Hf2Ni4GaAl in #164 by r2SCAN meta-GGA => ε_2^inter(0.5 eV) 21, ε_2^inter(0.75 eV) 27, ε_2^inter(1 eV) 27, ε_2^inter(1.25 eV) 20, ε_2^inter(1.5 eV) 17, ε_2^inter(2 eV) 11
BaIn3Bi4 in C2/m by r2SCAN+rVV10 => ε_2^inter(3 eV) 14, ε_2^inter(5 eV) 4.6
Pd8AgSi2 in #71 by r2SCAN meta-GGA => ε_2^inter(0.5 eV) 96, ε_2^inter(0.75 eV) 55, ε_2^inter(1 eV) 39, ε_2^inter(1.25 eV) 35, ε_2^inter(1.5 eV) 29, ε_2^inter(2 eV) 19
V4Mn5Ru in #123 by r2SCAN meta-GGA => ε_2^inter(0.5 eV) 55, ε_2^inter(0.75 eV) 37, ε_2^inter(1 eV) 23, ε_2^inter(1.25 eV) 17, ε_2^inter(1.5 eV) 23, ε_2^inter(2 eV) 22
ZrNi4Sn in #216 by r2SCAN meta-GGA => ε_2^inter(3 eV) 17, ε_2^inter(5 eV) 7.3
ScMg2Sn2 in #63 by r2SCAN meta-GGA => ε_2^inter(3 eV) 16, ε_2^inter(5 eV) 4.9
Ba2TaNbO6 in #225 by r2SCAN meta-GGA => ε_2^inter(0.5 eV) 14, ε_2^inter(0.75 eV) 5.5, ε_2^inter(1 eV) 1.8, ε_2^inter(1.25 eV) 0.62, ε_2^inter(1.5 eV) 0.33, ε_2^inter(2 eV) 0.61
PtCu5Au4 in #123 by r2SCAN meta-GGA => ε_2^inter(3 eV) 8.0, ε_2^inter(5 eV) 4.9
PaC2 in I4/mmm by r2SCAN meta-GGA => ε_2^inter(0.5 eV) 57, ε_2^inter(0.75 eV) 14, ε_2^inter(1 eV) 5.1, ε_2^inter(1.25 eV) 2.7, ε_2^inter(1.5 eV) 4.0, ε_2^inter(2 eV) 10
NiCu in #194 by r2SCAN meta-GGA => ε_2^inter(3 eV) 11, ε_2^inter(5 eV) 4.9
CaMg2Si2 in #139 by r2SCAN meta-GGA => ε_2^inter(0.5 eV) 8.2, ε_2^inter(0.75 eV) 4.8, ε_2^inter(1 eV) 5.5, ε_2^inter(1.25 eV) 6.4, ε_2^inter(1.5 eV) 9.1, ε_2^inter(2 eV) 21
MgRu2Sn2 in #127 by r2SCAN meta-GGA => ε_2^inter(3 eV) 9.6, ε_2^inter(5 eV) 14
Sr5Ag4In in #123 by r2SCAN meta-GGA => ε_2^inter(3 eV) 6.9, ε_2^inter(5 eV) 4.0
FeCoPt in #194 by r2SCAN meta-GGA => ε_2^inter(3 eV) 17, ε_2^inter(5 eV) 6.6
Ca2Zn2In in #71 by r2SCAN meta-GGA => ε_2^inter(3 eV) 5.7, ε_2^inter(5 eV) 5.3
BaPt4Ga2 in #136 by r2SCAN meta-GGA => ε_2^inter(0.5 eV) 30, ε_2^inter(0.75 eV) 29, ε_2^inter(1 eV) 30, ε_2^inter(1.25 eV) 21, ε_2^inter(1.5 eV) 19, ε_2^inter(2 eV) 23